DFT results

HfTe₂ (hafnium ditelluride) [R3̄m] was studied in rev-vdW-DF2, where its atomic volume equals 30.6 Å³/atom.

Ga₂O₄SeTi [Ibam] was studied in r2SCAN+U+rVV10, where its atomic volume equals 13.3 Å³/atom.

Within r2SCAN+U+rVV10, Ni2Mo3Cl14 [P-1] is found to have an atomic volume of 25.1 Å³/atom.

CuMo₂PtS₆ [P3m1] was studied in r2SCAN+rVV10, where its atomic volume equals 17.4 Å³/atom.

Bi2SnS5 [Pmn21] was studied in r2SCAN+rVV10, where its atomic volume equals 25.7 Å³/atom.

AlInNi₂O₅ [P2₁] was studied in r2SCAN+U, where its atomic volume equals 10.6 Å³/atom.

BiGeO₇Ru [P1] was studied in r2SCAN+rVV10, where its atomic volume equals 12.5 Å³/atom.

Within DFT-r2SCAN, CdCeH₇Sc [C2/m] is found to have an atomic volume of 9.9 Å³/atom.

Within r2SCAN+rVV10, Bi₄NiScZn₃ [P3] is found to have an atomic volume of 23.3 Å³/atom.

Within r2SCAN+rVV10, BeMgTe₂ [P2/m] is found to have an atomic volume of 24.6 Å³/atom.

Within r2SCAN+rVV10, BeC₂N₂S₂ [C2] is found to have an atomic volume of 14.7 Å³/atom.

V2SiSe5 [P-1] was studied in r2SCAN+rVV10, where its atomic volume equals 23.1 Å³/atom.

ordered Cd₀.₂Zn₀.₈O [Pna2₁] was studied in DFT-r2SCAN, where its atomic volume equals 12.6 Å³/atom.

Within DFT-r2SCAN, Ti3Mo4C5 [R-3m] is found to have an atomic volume of 11.2 Å³/atom.

B₄NiRh₄Y₂ [Fmmm] was studied in DFT-r2SCAN, where its atomic volume equals 13.0 Å³/atom.

Within r2SCAN+U+rVV10, CrO₄SeSn [P1] is found to have an atomic volume of 13.5 Å³/atom.

Within r2SCAN+U, AlNiO₆Ta [P3̄1c] is found to have an atomic volume of 9.5 Å³/atom.

O₅Ru₂Zn [Cc] was studied in DFT-r2SCAN, where its atomic volume equals 10.2 Å³/atom.

Within DFT-r2SCAN, AuBaV₃ [C2/m] is found to have an atomic volume of 21.8 Å³/atom.

NiO₅Sr₃ [P4/mmm] was studied in r2SCAN+U, where its atomic volume equals 14.0 Å³/atom.

Within r2SCAN+rVV10, InMo₃S₃ [P6₃/m] is found to have an atomic volume of 20.0 Å³/atom.

O₆Rh₂W [P4₂/mnm] was studied in DFT-r2SCAN, where its atomic volume equals 10.8 Å³/atom.

Sr3Nb2As4 [Pmc21] was studied in DFT-r2SCAN, where its atomic volume equals 26.7 Å³/atom.

Sc₂Se₃ (scandium(III) selenide) [Fddd] was studied in r2SCAN+rVV10, where its atomic volume equals 23.8 Å³/atom.

NiO₆Y₃ [R3̄] was studied in r2SCAN+U, where its atomic volume equals 13.4 Å³/atom.

Within r2SCAN+U, AgFeNiO₅Sn [Pmn2₁] is found to have an atomic volume of 12.2 Å³/atom.

Within r2SCAN+rVV10, Au₃P₂ [Cmcm] (without spin polarization) is found to have an atomic volume of 19.4 Å³/atom.

Within DFT-r2SCAN, GeMo₂N₄ [Pnma] is found to have an atomic volume of 10.8 Å³/atom.

Within r2SCAN+rVV10, Cu₂Ni₄Se₅ [P6₃/mmc] is found to have an atomic volume of 15.9 Å³/atom.

NiO₄Ta [I4₁md] was studied in DFT-HSE06, where its atomic volume equals 10.7 Å³/atom.

MgN₃Re [Cc] was studied in DFT-r2SCAN, where its atomic volume equals 19.3 Å³/atom.

Within DFT-r2SCAN, Ag₄Cu₅O₁₀ [P1̄] is found to have an atomic volume of 12.2 Å³/atom.